Hg3S2O7 (space group C2/c) (nonmagnetic calculation) was studied in rev-vdW-DF2, where its volumetric mass density equals 6.36 g/cm3.
BaTeO3 (space group P41) was studied in r²SCAN, where its volumetric mass density equals 5.32 g/cm3, its E_compound − E_competing phases equals 39 meV atom⁻¹ and its cohesive energy equals 4.62 eV/atom.
Al3BO6 (space group Pnma) was studied in r²SCAN, where its volumetric mass density equals 3.77 g/cm3, its E_compound − E_competing phases equals 15 meV atom⁻¹ and its cohesive energy equals 6.53 eV/atom.
Ag2CdSnSe4 (space group Pc) was studied in r²SCAN, where its volumetric mass density equals 5.64 g/cm3, its E_compound − E_competing phases equals -12 meV atom⁻¹ and its cohesive energy equals 2.94 eV/atom. Experimentally, Ag2CdSnSe4 (orthorhombic, Cmc21) has a density of 5.821 g/cm³ (calculated from X-ray cell).